crystal	symmetry	system	functional	remark	result	expt.
rhombohedral ordered Ge0.5Si2.5N4	R-3m, rhombohedral	Sn-on-Si substitution (6-fold site), 1 out of 10	DFT-PBE	-	lattice constant a 5.664 angstrom; length of lattice vector c 13.86 angstrom; average distance from the dopant site to its 6 nearest neighbors 2.081 angstrom; relative variation of the volume per atom 4.710 %	-
hexagonal graphite (carbon)	-	neutral H at an interstitial site, 36-atom supercell	HSEsol	-	computed largest energy gap near the Fermi level 0.488 eV; computed highest occupied to lowest unoccupied eigenvalue gap 0.488 eV; net spin magnetisation per cell 1 μ_B; largest atomic spin magnetic moment 0.095 μ_B	undoped C (graphite, P63/mmc): band gap = 0.0 eV (0 K)
rhombohedral HfSiC2	R3m, rhombohedral	La-on-Hf substitution, 1 out of 7	SCAN	-	net spin magnetisation per cell 1 μ_B; largest atomic spin magnetic moment 0.387 μ_B	-
tetragonal ordered Cs0.5K0.5F	P4/mmm, tetragonal	-	WC	-	computed min. direct gap 5.248 eV	-
In2PAs	Pmn21	Sb substituting for As, 1 in 8	AM05	doubtful: it includes the strain energy of another functional's geometry	substitutional energy 0.47 eV	-
trigonal Si2CGe(11-20)	P3m1, trigonal	film thickness 5.2 Å	DFT (r2SCAN)	-	work function φ 4.75 eV	-
face-centered cubic hafnium metal	-	neutral Hf interstitial, pure-element reservoirs, 27-atom supercell	DFT-PBEsol	doubtful	ΔEf 4.37 eV	-
hexagonal Al3Lu(0001)	P63/mmc, hexagonal	film thickness 4.6 Å	DFT (r2SCAN)	-	surface energy γ 1.28 J m-2	-
cubic SnOS(001)	P213, cubic	film thickness 5.7 Å	DFT-PBEsol	-	surface energy γ 0.39 J m-2	-
WO3	Pm-3m	-	DFT-PBEsol	-	computed band gap 0.59 eV	WO3 (P21/c): band gap = 2.7 eV
hexagonal NbSe2 (niobium(IV) selenide)	P63/mmc, hexagonal	isolated sheet, 3 layers thick	DFT-PBE	-	electronic density of states near the Fermi level (within about 0.2 eV) 0.863 states/eV per atom	-
trigonal LuLa3O6(11-20)	P3m1, trigonal	film thickness 3.9 Å	DFT-PBE	-	mean nearest-neighbour (NN) spacing 2.188 angstrom; z_max − z_min of the slab's atomic positions 2.468 angstrom; minimum interatomic distance 2.080 angstrom	-
tetragonal ordered Ga0.5Al0.5P(110)	I-42d, tetragonal	film thickness 7.7 Å	HSE06@PBE	-	ionization energy 6.03 eV	-
CsRbI2	-	(11-20) film, about 11 Å thick ({110} on the underlying cubic axes)	hybrid DFT (HSE06)	-	electron affinity 1.57 eV	-
orthorhombic W4Nb(010)	Fmmm, orthorhombic	film thickness 6.7 Å	DFT-PBEsol	-	mean nearest-neighbour (NN) spacing 2.698 angstrom; z_max − z_min of the slab's atomic positions 4.656 angstrom; minimum interatomic distance 2.675 angstrom	-
rhombohedral PbBrI	R3m, rhombohedral	-	rev-vdW-DF2	-	lattice constant a 4.496 angstrom; length of lattice vector c 20.07 angstrom; D_calc 5.870 g cm⁻³; mean nearest-neighbour (NN) spacing 3.125 angstrom; mean spacing of neighbouring layers 6.690 angstrom	-